Simulation summary

Ca6NiAs2(10-10) slab in P-62m, 6.8 Å slab / HSE06 / calculated band gap 0.00 eV
Hf2Ni4ZnIn, (10-10) film, about 7 Å thick / vdW-DF-cx / calculated band gap 0.00 eV
Ti2Al(001) slab in Pnma, 12.6 Å slab / r2SCAN+D3(BJ) / calculated band gap 0.00 eV
PuNiC2(010) slab in Amm2, 6.8 Å slab / HSE06 / calculated band gap 0.00 eV
ordered Cd0.4Zn0.6Se0.1S0.3Te0.6 in Cm / HSE06 / calculated band gap 0.99 eV
CsHg2GaSe4(001) slab in I222, 13.7 Å slab / HISS / calculated band gap 2.90 eV
HfNi2As2(11-20) slab in P-3m1, 7.9 Å slab / HISS / calculated band gap 0.00 eV
ordered Mg0.5Cd0.5S0.5Se0.5(010) slab in Pm, 14.6 Å slab / HSE06 / calculated band gap 2.93 eV
In5N2AsSb2 in Cm / HSE06 / calculated band gap 0.00 eV
AuAlS2 in Ibam / optB88-vdW / calculated band gap 1.69 eV
RbScGeBr6 in P312, (11-20) surface, 3.5 Å film / sX-LDA / calculated band gap 3.33 eV
Na2GaBO4 in I-4 / HSE03 / calculated band gap 5.37 eV
YSc2InN4(110) slab in Imma, 6.9 Å slab / PBEsol / calculated band gap 1.19 eV
TlCu3S2 in C2/m / HSE06 / calculated band gap 1.16 eV
Cs2NiH4 in I4/mmm, (100) surface, 15.2 Å film / HSEsol / calculated band gap 2.56 eV
W2ReS4Se2 in Cm, two-dimensional structure, 2-layer / r2SCAN / calculated band gap 0.00 eV